film of Pt(100) (Fm-3m) on AgYTe2(001) (P-421m)
functional: r2SCAN+rVV10 with HSE06 band edges
remark: this method failed a lab check: a barrier's change between two metals on one substrate
Schottky barrier Φn: 0.543 eV
Schottky barrier Φp: 0.894 eV

Ta deposited on Ge(100)
functional: r2SCAN with HSE06 band edges
Schottky barrier Φn: 0.537 eV
Schottky barrier Φp: 0.116 eV
measured: Ta on Ge: Schottky barrier for electrons = 0.552 eV (n-type, sputtered, no nitrogen)

film of Re(0001) (P63/mmc) on HfO2(101) (P42/nmc)
functional: r2SCAN+rVV10 with HSE06 band edges
remark: this method failed a lab check: a barrier's change between two metals on one substrate
Schottky barrier Φn: 2.31 eV
Schottky barrier Φp: 3.99 eV

film of TiN(100) (Fm-3m) on SrO(100) (Fm-3m)
functional: r2SCAN+rVV10 with HSE06 band edges
remark: this method failed a lab check: a barrier's change between two metals on one substrate
Schottky barrier Φn: 1.10 eV
Schottky barrier Φp: 3.67 eV

film of Cu2GeTe3(010) (Imm2) on HfSe3(001) (P21/m)
functional: r2SCAN+rVV10 with HSE06 band edges
remark: this method failed a lab check: a barrier's change between two metals on one substrate
Schottky barrier Φn: 0.208 eV
Schottky barrier Φp: 0.619 eV

I4/mmm TiAl3(001) on R3c BiFeO3(11-20)
functional: r2SCAN+rVV10 with HSE06 band edges
remark: this method failed a lab check: a barrier's change between two metals on one substrate
Schottky barrier Φn: 0.861 eV
Schottky barrier Φp: 2.52 eV

ZrSi2 deposited on InAs(110)
functional: r2SCAN with HSE06 band edges
remark: this method failed a lab check: a barrier's change between two contacts on one III–V crystal; this method failed a lab check: a barrier's change between two nitrides or other such compounds on Si or Ge
Schottky barrier Φn: -0.207 eV
Schottky barrier Φp: 0.456 eV

film of MgPd(111) (Pm-3m) on CaZn2P2(0001) (P-3m1)
functional: r2SCAN+rVV10 with HSE06 band edges
remark: this method failed a lab check: a barrier's change between two metals on one substrate
Schottky barrier Φn: 1.14 eV
Schottky barrier Φp: 0.354 eV